Simulation summary

Ag5InSb in P4/mmm
functional: WC
volume: 20.1 Å3/atom